Formula	Symmetry	Case	Theory	Result
AcAlO3	Pm-3m	(211) surface	r2SCAN meta-GGA	valence band maximum below the vacuum level 6.16 eV
RuTeSe	Pbca, No. 61	-	DD-r2SCANH with spin-orbit coupling	calculated band gap Eg 1.18 eV